At the ωB97X-D3(BJ) level, the product complex of the gas-phase ligand exchange Ta((CH3)3CN)(N(CH3)2)3 + Al(CH3)2Cl → Ta((CH3)3CN)(N(CH3)2)2Cl + Al(N(CH3)2)(CH3)2 (calculated as a singlet) shows a Ta-N internuclear distance for the bond broken in going from reactants to products of 2.25 Å, a Ta-N Mayer bond order (bond broken by the reaction) of 0.54, an Al-Cl internuclear distance for the bond broken in going from reactants to products of 4.82 Å, an Al-Cl Mayer bond order (bond broken by the reaction) of 0.00, a r_Ta–Cl (bond formed during the reaction) of 2.40 Å and a Mayer bond order of the Ta–Cl bond formed in the reaction of 0.96.

At the ωB97X-D3(BJ) level, the transition state of the gas-phase protolysis Ta((CH3)3CN)(N(CH3)2)3 + (CH3)3CNH2 → Ta((CH3)3CNH)((CH3)3CN)(N(CH3)2)2 + HN(CH3)2 (singlet path) shows a breaking Ta–N bond length of 2.26 Å, a Mayer bond order (MBO) of the Ta–N bond being broken of 0.59, a breaking H–N bond length of 1.28 Å, a Mayer bond order (MBO) of the H–N bond being broken of 0.45, a r(Ta–N) for the bond being formed of 2.27 Å and a Mayer bond order of the incipient Ta···N bond of 0.64.

According to B3LYP-D4/C-PCM, the third transition state in the aqueous cleavage of the Ta-N bond of TaO(OH)2-NHTaO(OH)2 (a cluster model of the oxidised surface of a nitride of Ta) by HO2⁻ (keeping its O-O bond) (3 further explicit waters, etchant at 1 mol/L, a path on which the metal first binds the new group; at this point: H transfer) has a Ta-N bond distance (bond to the leaving group) of 2.245 Å and an imaginary-mode frequency νi (magnitude) of 152 1/cm.

According to ωB97X-D3(BJ), the reactant complex of the gas-phase protolysis Ta((CH3)3CN)(N(CH3)2)3 + H2O2 → Ta((CH3)3CN)(N(CH3)2)2(OOH) + HN(CH3)2 (calculated as a singlet) has a Ta-N internuclear distance for the bond broken in going from reactants to products of 2.11 Å, a Ta-N Mayer bond order (bond broken by the reaction) of 0.77, a H-O internuclear distance for the bond broken in going from reactants to products of 1.04 Å, a H-O Mayer bond order (bond broken by the reaction) of 0.81, a r_Ta–O (bond formed during the reaction) of 2.54 Å and a Mayer bond order of the Ta–O bond formed in the reaction of 0.25.